DFT results

isolated slab with 12 metal-atom layers built from bulk ferroelectric Pca21 ZrO₂ in the (011) orientation, polarization along c, 1 F⁻ adsorbed on the positive surface and 1 O replaced by F on the negative surface per 38 Å² cell | r²SCAN+rVV10 (remark: not checked against measurements) | out-of-plane distance between metal-ion layers 1 and 2, numbered from the positively poled face: 1.400 angstrom | out-of-plane distance between metal-ion layers 2 and 3, numbered from the positively poled face: 1.986 angstrom | out-of-plane distance between metal-ion layers 3 and 4, numbered from the positively poled face: 1.741 angstrom | out-of-plane distance between metal-ion layers 4 and 5, numbered from the positively poled face: 1.825 angstrom | out-of-plane distance between metal-ion layers 5 and 6, numbered from the positively poled face: 1.776 angstrom | out-of-plane distance between metal-ion layers 6 and 7, numbered from the positively poled face: 1.801 angstrom
M-phase (P21/c) HfO₂ (1̄11) film with 5 layers of metal ions and vacuum on both sides, adsorbate density 1 HF/44 Å² on each face | r²SCAN+rVV10 (remark: not checked against measurements; sensitive to the arrangement of H) | d_1,2 (cation layers numbered from the higher-E_vac surface): 3.141 angstrom | d_2,3 (cation layers numbered from the higher-E_vac surface): 3.146 angstrom | d_3,4 (cation layers numbered from the higher-E_vac surface): 3.141 angstrom | d_4,5 (cation layers numbered from the higher-E_vac surface): 3.119 angstrom
a free-standing (010) film of 6 cation layers cut from polar orthorhombic (Pca21) Hf0.5Zr0.5O2, polar axis c, Hf and Zr in alternate planes, with 2 × (O added as a peroxide) on each face per 27 Å² cell | r²SCAN+rVV10 (remark: not checked against measurements) | d_1,2 (cation layers numbered from the surface, mean of both surfaces): 2.351 angstrom | d_2,3 (cation layers numbered from the surface, mean of both surfaces): 2.693 angstrom | d_3,4 (cation layers numbered from the surface, mean of both surfaces): 2.341 angstrom